DFT results

Calculations on CsCl₂ (C2/m) (lattice fixed to that of CsBr₂) with PBEsol (remark: without LO-TO splitting) yield a highest optical phonon frequency at Γ of 358 cm^-1.
With MACE-MPA-0 (machine-learned potential), we obtain for ZnHg₂MgTe₄ (R3m) (remark: without LO-TO splitting) a highest optical phonon frequency at Γ of 246 cm^-1.